DFT results

## Ni5AgIn9 (space group P31m)
HSE12s results
computed bandgap: 0.00 eV

## Hf2Si3N5 (space group I4/mmm)
DFT (r2SCAN) results
density of states within about 0.2 eV of the Fermi energy: 0.179 states/eV per atom

## Al3PAs2 (space group Immm)
hybrid DFT (HSE06) results
formation energy from the elements: -0.31 eV/atom

## YLuK2F8 (space group P4/mmm)
SevenNet-0 (machine-learned potential) results
remark: without LO-TO splitting
maximum zone-center phonon frequency (no LO-TO splitting): 427 cm⁻¹

## Zr3TaAu8 (space group Immm)
DFT (PBEsol) results
density of states within about 0.4 eV of the Fermi energy: 0.430 states/eV per atom

## Ru2Ir9Co (space group P4/mmm), under 3 GPa pressure
DFT (LDA) results
net magnetic moment μ: 0.00 μB per atom

## Cr2Hf2C3 (space group R3m), +1% isotropic strain within the (10-10) plane
DFT (r2SCAN) results
strain energy per atom: 2.726 meV atom⁻¹
mean biaxial stress (tension positive): 3.827 GPa

## CsNa2PO4 (space group I-42m), using the CsNa2VO4 cell parameters
hybrid DFT (HSE06) results
computed bandgap: 5.35 eV